Calculated properties

tetragonal Al9Mn8Si7 (P4mm), transition: Curie | r²SCAN linear response | Curie-Weiss temperature by linear response: 39 K